* Bi2SiO5 (Cmc21): HSE06 absorption edge at α = 10 μm⁻¹ 5.494 eV, reflectivity R(λ = 589 nm) 13.03 %, refractive index n (λ = 589 nm) 2.130, extinction coefficient k at 589 nm 0.000, refractive index n (λ = 193 nm) 2.593, extinction coefficient k at 193 nm 1.271